Zn on Ga's site next to interstitial H in zinc-blende GaP in F-43m (in its lowest form at each charge) was studied in DD-r2SCAN (remark: the pair may not be bound; not checked against measurements), where its (−2/0) thermodynamic transition level above the valence band edge equals 1.98 eV, its pressure derivative of the (0/-2) level position above the valence-band maximum equals -18 meV/GPa and its linear pressure coefficient of E_CBM − ε(0/-2) equals 0 meV/GPa.
Within r2SCAN with HSE06 band edges + a hydrogenic model with r2SCAN's band mass, a Si substitutional on Al in ordered Ga₀.₂₅Al₀.₇₅P in P4̄3m (alloy with an ordered atomic arrangement) (remark: this method missed its lab check) is found to have a (0/+1) thermodynamic transition level above the valence band edge of 2.16 eV and a (0/+1) thermodynamic transition level below the conduction band edge of 0.15 eV.
Within G₀W₀@r2SCAN + r2SCAN relaxation energies, a Pd substitutional on Pb in PZT 50/50 (Pb₂ZrTiO₆) in R3m (lattice site of multiplicity 3 and Wyckoff letter a, bonded to 9 O, bond lengths averaging 2.77 Å) (remark: a lower state may be missing; less sure for a partly filled d or f shell; a charge may not be stable; the host's gap is unsure; not converged with the cell's size; not checked against measurements) is found to have a (−1/0) thermodynamic transition level above the valence band edge of 2.58 eV and a (−2/−1) thermodynamic transition level above the valence band edge of 2.73 eV.
Within DFT-HSE06, a Ga substitutional on Zr in monoclinic zirconia (total magnetic moment 1 μB for q = 0 and 0 μB for q = -1) (remark: the same atoms are lower as another defect) is found to have a (−1/0) thermodynamic transition level above the valence band edge of 0.82 eV and a (−1/0) thermodynamic transition level below the conduction band edge of 4.47 eV.
Within r2SCAN with HSE06 band edges, a Co interstitial defect in cubic yttrium oxide (remark: a lower state may be missing; less sure for a partly filled d or f shell; the host's gap may be too narrow) is found to have a (+1/+2) thermodynamic transition level above the valence band edge of 2.57 eV, a (+1/+2) thermodynamic transition level below the conduction band edge of 3.08 eV, a (−1/+1) thermodynamic transition level above the valence band edge of 4.65 eV and a (−1/+1) thermodynamic transition level below the conduction band edge of 1.00 eV.
Mo on Mg's site in MgZnO2 in Pmc21 (an ordered alloy) was studied in DD-RSH-CAM (remark: less sure for a partly filled d or f shell; the host's gap may be too wide), where its (+3/+4) thermodynamic transition level above the valence band edge equals 1.56 eV, its (+3/+4) thermodynamic transition level below the conduction band edge equals 4.17 eV, its (+2/+3) thermodynamic transition level above the valence band edge equals 2.20 eV, its (+2/+3) thermodynamic transition level below the conduction band edge equals 3.53 eV, its (0/+2) thermodynamic transition level above the valence band edge equals 4.96 eV and its (0/+2) thermodynamic transition level below the conduction band edge equals 0.77 eV.
Within DFT-r2SCAN, the complex formed by the O vacancy and a La substitutional on Hf in monoclinic hafnium oxide in P2₁/c (lowest-energy configuration for each charge state) (remark: not checked against measurements) is found to have a (−1/0) thermodynamic transition level above the valence band edge of 3.88 eV, a pressure derivative of the (0/-1) level position above the valence-band maximum of 13 meV/GPa and a linear pressure coefficient of E_CBM − ε(0/-1) of -8 meV/GPa.
Within r2SCAN+rVV10 with HSE06 band edges, interstitial Ti in 2H-MoTe2 in P63/mmc (remark: a lower state may be missing; less sure for a partly filled d or f shell) is found to have a (0/+2) thermodynamic transition level above the valence band edge of 0.33 eV and a (0/+2) thermodynamic transition level below the conduction band edge of 0.86 eV.
Within DD-RSH-CAM, a Pd substitutional on Y in rhombohedral yttrium oxyfluoride in R3̄m (remark: less sure for a partly filled d or f shell; the host's gap may be too wide) is found to have a (−1/0) thermodynamic transition level above the valence band edge of 2.58 eV, a (−1/0) thermodynamic transition level below the conduction band edge of 5.95 eV, a (−2/−1) thermodynamic transition level above the valence band edge of 5.06 eV, a (−2/−1) thermodynamic transition level below the conduction band edge of 3.47 eV, a (−3/−2) thermodynamic transition level above the valence band edge of 6.67 eV and a (−3/−2) thermodynamic transition level below the conduction band edge of 1.86 eV.
Sb on Al's site in Ga3AlP4 in P-43m (an ordered alloy) was studied in DD-RSH-CAM, where its (+1/+2) thermodynamic transition level above the valence band edge equals 1.33 eV, its (+1/+2) thermodynamic transition level below the conduction band edge equals 1.05 eV, its (0/+1) thermodynamic transition level above the valence band edge equals 1.63 eV and its (0/+1) thermodynamic transition level below the conduction band edge equals 0.74 eV.
Pt on Ga's site in Ga7AlAs8 in F-43m (an ordered alloy, on the 4a site with 4 As neighbours at a mean 2.46 Å) was studied in r2SCAN with HSE06 band edges (remark: spin-orbit coupling matters here, and is left out; less sure for a partly filled d or f shell), where its (−1/0) thermodynamic transition level above the valence band edge equals 0.82 eV and its (−1/0) thermodynamic transition level below the conduction band edge equals 0.66 eV.
Within r2SCAN+rVV10 with HSE06 band edges + a hydrogenic model with r2SCAN's band mass, an Er substitutional on Mg in ordered Mg₀.₅Zn₀.₅Se in P4̄m2 (alloy with an ordered atomic arrangement) (remark: the host's gap may be too narrow; this method missed its lab check; 4f levels left out) is found to have a (0/+1) thermodynamic transition level above the valence band edge of 2.90 eV and a (0/+1) thermodynamic transition level below the conduction band edge of 0.04 eV.
Within DFT-HSE06, a vacancy of Ga next to interstitial H in beta-Ga2O3 in C2/m (on the Ga site with 4 O neighbours at a mean 1.84 Å, net spin 2 μB at charge 0 and 1 μB at charge -1, in a metastable form at charge 0) (remark: one charge is never the lowest (negative U); the spin is unsure) is found to have a (−1/0) thermodynamic transition level above the valence band edge of 1.06 eV and a (−1/0) thermodynamic transition level below the conduction band edge of 3.15 eV.
Within r2SCAN+rVV10 with HSE06 band edges, a Gd substitutional on Mo in 3R-molybdenum disulfide in R3m (remark: a charge may not be stable; an unsure finite-size correction; this method missed its lab check; 4f levels left out) is found to have a (−3/−2) thermodynamic transition level above the valence band edge of 1.29 eV and a (−3/−2) thermodynamic transition level below the conduction band edge of 0.14 eV.
Re_Mo in free-standing monolayer Janus 2H-MoSSe was studied in dielectric-dependent range-separated hybrid r2SCAN (remark: a charge is only barely stable; such values missed their lab check), where its (−1/0) thermodynamic transition level above the valence band edge equals 2.48 eV, its (−1/0) thermodynamic transition level below the conduction band edge equals 0.11 eV and its ε(0/-1) vs. vacuum equals -3.85 eV.
Within HISS, the complex formed by a C interstitial defect and substitutional Bi in silicon (Si) (total magnetic moment 1 μB for q = 0 and 0 μB for q = -1) (remark: this method missed its lab check) is found to have a (−1/0) thermodynamic transition level above the valence band edge of 1.07 eV and a (−1/0) thermodynamic transition level below the conduction band edge of 0.35 eV.
Within r2SCAN with HSE06 band edges, a Co substitutional on Nb in B-niobium pentoxide in C2/c (remark: less sure for a partly filled d or f shell; the host's gap is unsure; this method missed its lab check) is found to have a (−3/−2) thermodynamic transition level above the valence band edge of 2.76 eV and a (−3/−2) thermodynamic transition level below the conduction band edge of 1.30 eV.
Within DFT-HSE06, the complex formed by the Al vacancy and a Hf substitutional on Al in corundum (alumina) (lowest-energy configuration for each charge state) (remark: not checked against measurements) is found to have a (−2/−1) thermodynamic transition level above the valence band edge of 1.60 eV, a pressure derivative of the (-1/-2) level position above the valence-band maximum of 5 meV/GPa and a linear pressure coefficient of E_CBM − ε(-1/-2) of 46 meV/GPa.
Within DFT-HSE06, a Sc substitutional on Ti in cubic strontium titanate in Pm3̄m (remark: less sure for a partly filled d or f shell; the host's gap is unsure; set by a bond between the host's own atoms, which hardly bind the guest; not checked against measurements) is found to have a (−1/+1) thermodynamic transition level above the valence band edge of 0.46 eV and a (−1/+1) thermodynamic transition level below the conduction band edge of 2.87 eV.
Within HISS, N on O's site in rutile SnO2 in P42/mnm (net spin 0 μB at charge +5 and 1 μB at charge +4) (remark: it has rearranged away from the named sites; the same atoms are lower as another defect; an unsure charge correction; this method missed its lab check) is found to have a (+4/+5) thermodynamic transition level above the valence band edge of 0.79 eV and a (+4/+5) thermodynamic transition level below the conduction band edge of 3.26 eV.
interstitial Y in amorphous AlN (most stable site in each amorphous cell, cell-averaged) was studied in DFT-r2SCAN (remark: not checked against measurements; a learned potential made the glass; a charge between them is left out, as it didn't stay on the guest), where its (+1/+3) thermodynamic transition level above the valence band edge equals 1.05 eV.
A Pd interstitial defect in silicon carbodiimide nitride (Si₂CN₄) in Aea2 was studied in DD-RSH-CAM (remark: a lower state may be missing; less sure for a partly filled d or f shell; this method missed its lab check), where its (+1/+2) thermodynamic transition level above the valence band edge equals 1.31 eV, its (+1/+2) thermodynamic transition level below the conduction band edge equals 6.15 eV, its (0/+1) thermodynamic transition level above the valence band edge equals 3.76 eV and its (0/+1) thermodynamic transition level below the conduction band edge equals 3.70 eV.
Within PBEsol on r2SCAN geometries, an interstitial metal atom, Fe, in a-SiN:H with hydrogen concentration of 20 at.% (most stable site in each amorphous cell, cell-averaged) (remark: not checked against measurements; the glass is a bond-switching model; the guest binds to a flaw of the glass in some cells; an electronic state is unsure; inside a band) is found to have a (+2/+3) thermodynamic transition level above the valence band edge of -0.53 eV.
O on C's site next to Sc on Si's site in 4H-SiC in P63mc (on the hexagonal site of C and the quasi-cubic site of Si, net spin 1 μB at charge 0 and 0 μB at charge -1) was studied in DFT-r2SCAN (remark: this method missed its lab check), where its (−1/0) thermodynamic transition level above the valence band edge equals 2.28 eV and its (−1/0) thermodynamic transition level below the conduction band edge equals 0.33 eV.